Compound; Space group; Method; Calculated min. direct gap [eV]
Cd2HgZnSe4; P3m1; r2SCAN+D3(BJ); 0.529